* β-Si₃N₄(0001) surface with 6.0 NH₂ and 6.0 NH groups per nm², C atom (in a molecule with no bond to the surface; bonded to 2 H, C and Si) of intact adsorbed (3-aminopropyl)triethoxysilane, adsorption density 0.67 nm⁻²: PBEsol ΔSCF on r2SCAN+rVV10 geometries (remark: not checked against measurements) core-level C 1s binding-energy shift (relative to C bonded to 2 H, C and Si in gaseous APTES) -0.72 eV
* SiO2 on the polar faces of 4H-SiC, C atom (bonded to 3 Si at 1.78 to 1.79 Å; 1.9 Å from the defect's centre; 6.4 Å into the 4H-SiC from the interface at the Si face (0001) of 4H-SiC) at a Si vacancy (charge -2; 5.8 Å into the 4H-SiC from the interface at the Si face (0001) of 4H-SiC) in a stack: PBEsol ΔSCF on HSE06 geometries (remark: atoms' shifts narrowly missed their lab check; one small model of the interface) core-level C 1s binding-energy shift (relative to the mean line inside the 4H-SiC without the defect) -2.47 eV, initial-state part of the C 1s shift (relative to the mean line inside the 4H-SiC without the defect) -2.29 eV, final-state (screening) part of the C 1s shift (relative to the mean line inside the 4H-SiC without the defect) -0.18 eV
* amorphous Ta2O5 with 4.7 OH per nm², C atom (in C6H16HfN2; bonded to 3 H and N; one of 2 alike) of the adsorbed product of the step O-H* + O-Hf(NEtMe)3* → (O)2Hf(NEtMe)2* + HNEtMe (earlier: Hf(NEtMe)4 binds at O-H and loses NEtMe as HNEtMe), coverage 0.79 per nm²: HSE06 ΔSCF on r2SCAN+rVV10 geometries (remark: not checked against measurements; one small patch, and a learned potential made the glass; the surface is metastable, as it has a lower form; the product may have lower forms) core-level C 1s binding-energy shift (relative to C bonded to 3 H and N in gaseous Hf(NEtMe)4, a mean over 4 such atoms) -0.42 eV
* α-cristobalite SiO2(101) with 4.9 single silanols per nm², C atom (in C9H23HfN2O; bonded to 3 H and N; 3.9 Å above the adsorbate-free surface's top heavy atom) of the adsorbed product of the step O-Hf(NEtMe)3* + iPrOH → O-Hf(NEtMe)2(OiPr)* + HNEtMe (earlier: Hf(NEtMe)4 binds at O-H and loses NEtMe as HNEtMe), coverage 0.61 per nm²: PBEsol ΔSCF on r2SCAN+rVV10 geometries (remark: not checked against measurements; the product may have lower forms) core-level C 1s binding-energy shift (relative to C bonded to 3 H and N in gaseous Hf(NEtMe)4, a mean over 4 such atoms) -0.18 eV
* hydroxyl-covered m-HfO₂(1̄11) with terminal OH at 2.3/nm², bridging OH at 2.3/nm² and H₂O at 2.3/nm², C atom (in C6H19HfN3; bonded to 3 H and N; C-N 1.46 Å; one of 4 alike) of reacted Hf(NMe2)4 (split into C6H19HfN3 (with H from the slab, on Hf and O) and C2H7N (with H from the slab, with no bond to the surface)), adsorption density 0.76 nm⁻²: HSE06 ΔSCF on r2SCAN+rVV10 geometries (remark: not checked against measurements; other products may be lower) core-level C 1s binding-energy shift (relative to C bonded to 3 H and N in gaseous Hf(NMe2)4, a mean over 8 such atoms) -0.98 eV
* hydroxylated (0001) surface of wurtzite ZnO with 5.6 bridging OH groups per nm², C atom (in C7H19N2Sn; bonded to 3 H and N; one of 4 alike) of the adsorbed product of the step O-H* + Sn(iPr)(NMe2)3 → O-Sn(iPr)(NMe2)2* + HNMe2, adsorption density 0.92 nm⁻²: HSE06 ΔSCF on r2SCAN+rVV10 geometries (remark: not checked against measurements; the slab has an unscreened polarization field; the product may have lower forms) core-level C 1s binding-energy shift (relative to C bonded to 3 H and N in gaseous Sn(iPr)(NMe2)3) -1.90 eV
* gaseous hexacarbonylmolybdenum (Mo(CO)6), C atom (bonded to O and Mo; one of 6 alike), isolated, in vacuum: all-electron r2SCAN ΔSCF on r2SCAN+rVV10 geometries (remark: its lab check passed, but lacked some of these elements) core-level C 1s binding-energy shift (relative to C bonded to 4 H in gaseous CH4) 2.52 eV
* bare Au(111) surface, C atom (in C2H6N; bonded to 3 H and N; one of 2 alike) of the adsorbed product of the step SiMe3(NMe2) → SiMe3* + NMe2*, adsorption density 0.86 nm⁻²: PBEsol ΔSCF on r2SCAN+rVV10 geometries (remark: not checked against measurements; the real surface's full reconstruction is left out; the product may have lower forms) core-level C 1s binding-energy shift (relative to C bonded to 3 H and N in gaseous SiMe3(NMe2), after adding the adsorbate-free surface's work function) -1.18 eV
* (2×1)-reconstructed Si₀.₅Ge₀.₅(100) with each dimer atom capped by a single Cl, C atom (bonded to 3 H and N; C-N 1.49 Å; one of 2 alike) of intact adsorbed Hf(NMe2)4, adsorption density 0.82 nm⁻²: PBEsol ΔSCF on r2SCAN+rVV10 geometries (remark: not checked against measurements; one random arrangement of the alloy; at best metastable, as a reacted form is lower) core-level C 1s binding-energy shift (relative to C bonded to 3 H and N in gaseous Hf(NMe2)4, a mean over 8 such atoms) 0.04 eV
* bare Ir(111), C atom (bonded to H, 2 C and Co; C-C 1.40 to 1.44 Å, C-Co 2.15 Å; one of 4 alike) of intact adsorbed CoCp2, coverage 0.98 per nm²: PBEsol ΔSCF on r2SCAN+rVV10 geometries (remark: not checked against measurements; partly dissociated, with a bond stretched by over 18%; may be in another magnetic state) core-level C 1s binding-energy shift (relative to C bonded to 4 H in gaseous CH4, after adding the adsorbate-free surface's work function) -0.99 eV
* bare W(110) surface, C atom (bonded to H, O and C, and to 2 W of the surface) of intact adsorbed butanal, adsorption density 0.88 nm⁻²: r2SCAN ΔSCF on r2SCAN+rVV10 geometries (remark: not checked against measurements) core-level C 1s binding-energy shift (relative to C bonded to H, O and C in gaseous butanal, after adding the adsorbate-free surface's work function) -3.00 eV, initial-state part of the C 1s shift (relative to C bonded to H, O and C in gaseous butanal, after adding the adsorbate-free surface's work function) 0.99 eV, final-state (screening) part of the C 1s shift (relative to C bonded to H, O and C in gaseous butanal, after adding the adsorbate-free surface's work function) -3.99 eV
* 4H-SiC in P63mc, Ti on Si's site next to interstitial F, 4H polytype, charge +1, on the Si site with 4 C at 1.88 to 1.89 Å, atom: C with 1 F at 1.45 Å and 3 Si at 1.87 Å, 1.4 Å from the defect: HSE06 ΔSCF on r2SCAN geometries (remark: such values missed their lab check) core-level C 1s binding-energy shift (relative to the same site in the perfect crystal) 2.64 eV, core-level C 1s binding-energy shift (relative to the mean over C's sites in the perfect crystal) 2.67 eV